DFT results

According to r²SCAN, an isolated 4.05 nm thick (111) slab of gold in Fm-3m (17 monolayers) (remark: this method missed its lab check on elements' work functions) has a work function of 5.17 eV.
According to rev-vdW-DF2, an adlayer of atomic N on Si-terminated HfSi(210) (axes b < c < a) (1.07 nm² cell) (remark: the surface itself rearranges; may be far too high, as forms that rebuild the surface were set aside) has a work function (15.9 per nm²) of 4.46 eV, a mean Bader charge per adsorbate (15.9 per nm²) of -1.95 e and a work function (16.8 per nm²) of 4.94 eV.
According to RPBE on rescaled r2SCAN geometries, a free-standing 1.12 nm thick (111) film of CoSi2 in Fm-3m (11 atomic layers, both faces Si-terminated and cut 1.53 Å above the next Si layer) (remark: this method missed its lab check on elements' work functions) has a work function of 5.43 eV.
According to r²SCAN, a freestanding nanowire (growth direction [110], diameter 1.34 nm) of nickel disilicide in Fm-3m (41 atoms/cell, cell formula Ni14Si27) (remark: this method missed its lab check on elements' work functions) has a work function of 4.71 eV.
According to RPBE on rescaled r2SCAN geometries, a freestanding nanowire (growth direction [110], diameter 1.51 nm) of silver in Fm-3m (30 atoms in one repeat length) (remark: this method missed its lab check on elements' work functions) has a work function of 4.10 eV.
At the rev-vdW-DF2 level, one Zn atom on a free-standing 1H-TaS2 monolayer with a top-bottom S vacancy pair at the closest possible separation (adsorption site, 46-atom periodic sheet) shows a work function (on the atom's side) of 5.68 eV.
At the PBEsol on rescaled r2SCAN geometries level, an isolated 3.01 nm thick (111) slab of ruthenium aluminide in Pm-3m (35-atomic-layer slab with two Al-terminated surfaces) (remark: this method missed its lab check on elements' work functions) shows a work function of 4.55 eV.
At the rev-vdW-DF2 level, layer of I adatoms on the Si-terminated (111) surface of C54-phase TiSi2 (cell cross-section 1.36 nm^2) shows a work function (4.4 per nm²) of 4.78 eV, a mean Bader charge per adsorbate (4.4 per nm²) of -0.38 e, a work function (5.1 per nm²) of 4.95 eV, a mean Bader charge per adsorbate (5.1 per nm²) of -0.37 e, a work function (5.9 per nm²) of 4.99 eV and a mean Bader charge per adsorbate (5.9 per nm²) of -0.37 e.
At the r2SCAN+rVV10 level, coherently strained Ta on Ir(111) (coverage of 1 monolayer) shows a work function of 5.57 eV, a shortest distance from the first layer to substrate Ir of 2.75 Å, a Bader charge per atom of the first layer of 0.45 e, a magnitude of the top layer's Hirshfeld spin moment per atom of 0.00 μB and a top layer's d-band centre relative to the Fermi level of 0.95 eV.
According to PBEsol on rescaled r2SCAN geometries, an isolated 0.71 nm thick (110) slab of aluminum in Fm-3m (5 monolayers) (remark: this method missed its lab check on elements' work functions) has a work function of 4.02 eV.
At the rev-vdW-DF2 level, atomic titanium adsorbed as a layer on N/Ti-terminated TiN(100) (cell cross-section 1.07 nm^2) (remark: lies above a mixture of thinner and denser layers in rev-vdW-DF2; the program warned about an electronic state) shows a work function (7.5 per nm²) of 3.64 eV, a mean Bader charge per adsorbate (7.5 per nm²) of 0.35 e, a work function (13.0 per nm²) of 4.04 eV and a mean Bader charge per adsorbate (13.0 per nm²) of 0.30 e.
At the rev-vdW-DF2 level, an adlayer of CHC on Ru(10-15) (1.35 nm² cell) shows a work function (5.9 per nm²) of 4.31 eV, a mean Bader charge per adsorbate (5.9 per nm²) of -0.67 e, a work function (7.4 per nm²) of 4.08 eV, a mean Bader charge per adsorbate (7.4 per nm²) of -0.65 e, a work function (8.1 per nm²) of 3.93 eV and a mean Bader charge per adsorbate (8.1 per nm²) of -0.62 e.
At the r2SCAN+rVV10 level, Cu(100) + 11.8 I/nm² (adsorbed on the bare surface) (1.01 nm^2 surface supercell) (remark: a rebuilt layer, which a real surface needn't reach; this method missed its lab check on level shifts) shows a work function of 5.84 eV and a change in work function from the unmodified surface of 1.25 eV.
At the rev-vdW-DF2 level, an adlayer of MoCp on Si-terminated Mo3Si(110) (cell cross-section 1.35 nm^2) (remark: at best metastable in rev-vdW-DF2; a forced packing, past saturation) shows a work function (5.9 per nm²) of 3.27 eV and a mean Bader charge per adsorbate (5.9 per nm²) of -0.26 e.
According to rev-vdW-DF2, CN adlayer on the Ni-terminated δ-Ni2Si(100) surface (lattice parameters b < a < c) (cell cross-section 1.05 nm^2) (remark: the surface itself rearranges; at best metastable in rev-vdW-DF2) has a work function (9.6 per nm²) of 7.93 eV and a mean Bader charge per adsorbate (9.6 per nm²) of -0.68 e.
At the rev-vdW-DF2 level, N(CH3)2 on Al-terminated theta-CuAl2(001) (cell cross-section 1.46 nm^2) (remark: the surface itself rearranges; at best metastable in rev-vdW-DF2; may be far too high, as forms that rebuild the surface were set aside) shows a work function (6.2 per nm²) of 2.86 eV.